PBEsol predicts that body-centered cubic molybdenum (remark: doubtful) has a mean distance to the nearest neighbour of 2.712 Å and a mean distance from the Mo site to its 8 nearest neighbours of 2.712 Å. PBEsol gives a sheet of WSTe (remark: doubtful) a mean distance to the nearest neighbour of 2.512 Å, a height between the outermost atoms of 3.384 Å, a lattice constant a of 3.313 Å and a mean distance from the W site to its 3 nearest neighbours of 2.419 Å.